Computed values

## monoclinic Cu2GeS3 in Cc, (010) surface plane, film 11.2 angstroms in thickness
r²SCAN results
average nearest-neighbor distance ⟨d_NN⟩: 2.228 angstrom
separation of the film's two opposite outermost atomic planes: 9.824 angstrom
minimum distance between any two atoms: 2.174 angstrom

## Sn4Se5S3 in Cm
r²SCAN results
cell length a: 13.14 angstrom
unit-cell parameter b: 7.538 angstrom
lattice constant c: 7.697 angstrom

## CdZnO2 in Pmn21
PBEsol results
cell length a: 3.377 angstrom
unit-cell parameter b: 6.084 angstrom
lattice constant c: 5.320 angstrom

## CoNiGeSi in P2_1, (001) surface plane, film 13.6 angstroms in thickness
PBEsol results
mean density of states in a window of roughly ±0.2 eV centred on E_F: 0.476 states/eV per atom